Computed values

With LAK, we obtain for rhombohedral ScTiAl$_2$O$_6$ in R3 (remark: doubtful: it includes the strain energy of another functional's geometry) a formation energy of -3.33 eV per atom. Calculations on trigonal TaPt$_2$S$_4$Se$_2$ in P$\bar{3}$m1 with vdW-DF-C09 yield a density of states within about 0.4 eV of the Fermi level of 0.291 states/eV per atom. With r2SCAN, we obtain for the (110) surface of LiPd2Sb in Fm-3m (11.3 Å film) a density of states within about 0.2 eV of the Fermi level of 0.396 states/eV per atom. With LDA, we obtain for a neutral tantalum-site vacancy in hexagonal TaSSe in P6$_3$mc (24 atoms per supercell) a density of states within about 0.4 eV of the Fermi level of 0.558 states/eV per atom. With PBEsol, we obtain for neutral interstitial nitrogen in alpha-trisilicon tetranitride (28 atoms per supercell) a net spin moment of the cell of 1 μB and a largest spin moment on one atom of 0.337 μB. Calculations on trigonal In$_6$Ga$_6$TeS$_2$Se$_9$ in P31m with PBE+D3(BJ) yield an electron effective mass of 0.10 electron masses. With PBE, we obtain for a carbon atom occupying a nitrogen lattice site (site 3 of 3) in orthorhombic Hf$_3$Ti$_2$N$_5$ in Immm (20% C substitution) a density of states within about 0.4 eV of the Fermi level of 0.349 states/eV per atom. Calculations on Mg2CdHgI8 in Pm with PBE+D3(BJ) yield a formation energy of -1.01 eV per atom.